Simulation summary

1. theta-Al₂O₃, nearest-neighbor Ga(Al)–Si(Al) pair, charge 0, spin 1/2, on the Al site with 4 O at a mean 1.77 Å and the Al site with 4 O at a mean 1.77 Å, about C1 symmetry, nucleus: O with 2 Al at 1.82 to 1.83 Å and 1 Ga at 1.84 Å, 3.34 Å from the atom with the most spin: hybrid DFT (HSE06) (remark: this charge is never the stable one) oxygen-17 hyperfine interaction tensor eigenvalue closest to zero -77.3 MHz, principal component of A(¹⁷O) with the second-largest magnitude -77.6 MHz, largest-magnitude principal value of the ¹⁷O hyperfine tensor -103 MHz, core spin-polarisation contribution to A_iso(¹⁷O) 5.64 MHz
2. monoclinic O₂Zr, nearest-neighbor Nb(Zr)–Fᵢ pair, charge +1, spin 1/2, about C1 symmetry, nucleus: O with 3 Zr at 2.07 to 2.17 Å and 1 O at 2.25 Å, 2.25 Å from the atom with the most spin: hybrid DFT (HSE06) (remark: a lower, rearranged state exists) oxygen-17 hyperfine interaction tensor eigenvalue closest to zero -16.8 MHz, principal component of A(¹⁷O) with the second-largest magnitude -17.7 MHz, largest-magnitude principal value of the ¹⁷O hyperfine tensor -106 MHz, core spin-polarisation contribution to A_iso(¹⁷O) 25.3 MHz
3. baddeleyite-type HfO₂, nearest-neighbor S(O)–V(Hf) pair, charge -1, spin 1/2, on the O site with 3 Hf at a mean 2.08 Å, about C1 symmetry, nucleus: O with 2 Hf at 1.96 to 1.98 Å, 2.37 Å from the atom with the most spin: hybrid DFT (HSE06) (remark: this charge is never the stable one) oxygen-17 hyperfine interaction tensor eigenvalue closest to zero -47.1 MHz, principal component of A(¹⁷O) with the second-largest magnitude -48.2 MHz, largest-magnitude principal value of the ¹⁷O hyperfine tensor -138 MHz, core spin-polarisation contribution to A_iso(¹⁷O) 25.2 MHz